{"compound": "K2NiF4-type Rb2ZnF4", "space_group": "I4/mmm", "method": "hybrid DFT (HSE06)", "theoretical bandgap [eV]": 6.80}
{"compound": "Na₂SbF₆", "space_group": "#136", "method": "DFT (r2SCAN)", "theoretical bandgap [eV]": 0.51}